First-principles data

According to HSE06 ΔSCF, an N atom (bonded to 4 Si at 1.77 to 1.96 Å; 3.4 Å from the defect's centre; 3.6 Å into the amorphous Si3N4 from the interface at the Ga face (0001) of GaN) at an N vacancy (charge +3; 5.3 Å into the amorphous Si3N4 from the interface at the N face (000-1) of GaN) in a stack of Si₃N₄/GaN structure with polar interfaces (remark: atoms' shifts narrowly missed their lab check; one small model of the interface; includes a wider rearrangement of the stack) has a N 1s CLS vs. the same atom with the defect absent of 2.43 eV.